NiAl (Pm-3m), F trapped at a vacancy of Al, F next to 2 Al, one Ni atom moved from its own site to a site of Al, including the vacancy's formation, F taken from F2 gas, removed Al referred to the pure element | PBEsol on rescaled r2SCAN geometries (remark: not checked against measurements) | solution energy E_sol excluding zero-point energy: 0.41 eV | energy of solution corrected for zero-point vibrations using r2SCAN frequencies: 0.42 eV
monoclinic zirconium(IV) oxide (P21/c), (H_i + O_i) complex, charge -1, C1 symmetry, local vibrational mode: the 3rd highest of 3, a bend or wag of H across its bond to O | r2SCAN (remark: may lie within the host's longitudinal optical band) | fraction of the mode's kinetic energy localized on the defect's H atom: 0.79 | fraction of the mode's kinetic energy localized on the defect's O atom: 0.10
Mo(110) surface with a 1/2 ML (2×1) oxygen overlayer in threefold sites, S atom (bonded to H and C, and to Mo of the surface) of intact adsorbed BuSH, at a coverage of 0.89/nm² | PBEsol ΔSCF on r2SCAN+rVV10 geometries (remark: its lab check passed, but had no case like this; at best metastable, as a reacted form is lower) | S 2p3/2 core-electron binding energy (CEBE) from E_F on a scale anchored to one measured line: 163.64 eV
filled skutterudite LaFe4P12, relaxed using the r2SCAN functional | PBEsol + Boltzmann transport with a constant mean free path (remark: the same calculation in r2SCAN missed its lab check) | ordinary Hall coefficient R_0 in the weak-field limit at 295 K (negative for electron-like carriers): 5.66 ×10⁻¹⁰ m³/C
the gas-phase dissociative electron attachment e⁻ + SnOCl → SnCl + O⁻ | PBE0-D3(BJ)//ωB97X-D3(BJ) (remark: not checked against measurements) | thermodynamic threshold energy at 0 K: 1.98 eV
gas-phase reaction SiH3(vinyl) → SiH2 + C2H4 | r2SCAN-D4//PBE0-D3(BJ) (remark: not checked against measurements) | enthalpy of activation at 298 K (one step): 253.1 kJ/mol
reaction Ir(C2H4)2(Cp)* + O* → Ir(cyclo[CCHCHCHCH])(C2H4)2* + OH* on Ir(111) | r2SCAN+rVV10//rev-vdW-DF2 (remark: this method puts whole depositions too far uphill) | reaction energy E_rxn, non-interacting separate adsorbates: -2.71 eV
process H2O + Si(OH)3(OBF(OH)) → BF(OH)2 + Si(OH)4 in the aqueous phase, non-ionized species at 1 mol·L⁻¹ in pure water, solvent not modeled explicitly | DLPNO-CCSD(T)/CBS//B3LYP-D4 plus ωB97M-V/SMD solvation (remark: checked against only a few measurements) | Gibbs free energy of reaction at 25 °C: -9.3 kJ/mol
diamond cubic Si (Fd-3m), Pt on Si's site, with the pure elements as reservoirs | r2SCAN with HSE06 band edges (remark: not converged with the cell's size; not checked against measurements) | defect formation energy E^f for a mid-gap Fermi level: 0.39 eV | preferred defect charge q with the electron chemical potential at mid-gap: 0.00 e
rutile tin(IV) oxide (P42/mnm), point defect Mg_Sn, charge +1, spin 3/2, about Cs symmetry, nucleus: Sn with 6 O at 2.06 to 2.10 Å, 4.26 Å from the atom with the most spin, mean of 2 alike | r2SCAN on HSE06 geometries (remark: a lower, rearranged state exists; the ground state is unsure; the isotropic part lacks core polarization) | Fermi contact term of the ¹¹⁹Sn hyperfine interaction: 11.9 MHz | axial hyperfine parameter b(¹¹⁹Sn) in A∥ = a + 2b: -0.31 MHz
alpha-gallium sesquioxide, point defect Hf_Ga, +1 charge state, 1 × 10²⁰ defects per cm³, at 300 K within the relaxation time approximation, excluding scattering by free carriers | HSE06 (partly with r2SCAN force constants) + T-matrix and Boltzmann transport (remark: the same calculation in r2SCAN missed its lab check on dopants that give free carriers; the defect's scattering is probably a little low) | frequency up to which the spectral thermal conductivity integrates to 50% of κ_lat: 2.4 THz | cutoff phonon mean free path for 50% accumulation of κ_lat: 51 nm
gas-phase dissociative electron attachment e⁻ + 1-C4H8 → CH2CHCH2CH2⁻ + H, parent molecule: 1-butene | ωB97M-V//ωB97X-D3(BJ) (remark: not checked against measurements) | thermodynamic threshold energy at 0 K: 4.17 eV
InGaZnO4 (amorphous), In atom (bonded to 5 O; to 6 O without the defect; 3.64 Å from the defect) at interstitial H (charge +1; as a hydroxyl; nearest metals Zn at 2.3 Å, In at 2.5 Å, In at 2.6 Å, Ga at 2.8 Å and Zn at 3.0 Å) | r2SCAN (remark: not checked against measurements; a learned potential made the glass; without the cell's charged background, about 0.2 eV higher per unit of positive charge; with the core hole its sign may differ) | initial-state chemical shift of the In 1s binding energy from its mean in the defect-free film: -0.28 eV | In 1s binding energy shift without final-state effects, relative to the same atom in the absence of the defect: -0.01 eV
clean Ru(0001), reaction Ru(EtCp)2 → C14H17Ru* + H* (by C-H scission; Ru(EtCp)2 = bis(ethylcyclopentadienyl)ruthenium) at a full inhibitor layer of benzenethiol (bound by PhSH → C6H5* + S* + ½ H2; 1.9 per nm²), less one molecule per cell,, 1.57 nm² supercell, gas pressure 10 Pa | transition-state theory on optB88-vdW//r2SCAN+rVV10 (remark: not checked against measurements; an unconfirmed saddle; no path to this product was searched; the inhibitors move aside, over an unknown barrier; with estimated vibrations) | log10 of the reverse rate constant in s⁻¹ at 250 °C: 1.1
amorphous HfO2 with 6.7 OH per nm², C atom (bonded to 2 H and 2 C; one of 2 alike) of intact adsorbed butanal, coverage 0.84 per nm² | r2SCAN on r2SCAN+rVV10 geometries (remark: one small patch, and a learned potential made the glass; a bond of the surface opens) | Bader charge on C in the ground state: 0.02 e | Bader charge on C in the core-hole state, including the charge of the hole: -1.08 e | change in adsorbate Bader electron population from the ground state to the core-hole state (overestimates electron transfer): 0.14 | initial-state ΔBE(C 1s) range across like atoms (max − min): 0.12 eV
pristine Mo(110) compared with an amorphous Si3N4 surface carrying 4.3 NH2 and 4.3 NH groups per nm², initial uptake of Mo(CO)6 after the inhibitor benzotriazole (100 Pa; a layer with a one-molecule gap in each cell wherever it stays), precursor partial pressure 10 Pa | transition-state theory on optB88-vdW//r2SCAN+rVV10 (no better than guessing on published processes) (remark: r2SCAN+rVV10 missed its lab check on sticking probabilities; first steps on ideal surfaces, not a film's selectivity; one patch of a glass that a learned potential made; the slab has a lower form; this approach missed its lab check on selectivity; uptake on Mo(110) may be too high; uptake on Si3N4 may be too high) | log10 of the uptake selectivity for Mo(110) over Si3N4 (ratio of rates) at 150 °C: 9.9 | log10 of the uptake selectivity for Mo(110) over Si3N4 (ratio of rates) at 250 °C: 8.8 | log10 of the uptake selectivity for Mo(110) over Si3N4 (ratio of rates) at 350 °C: 7.9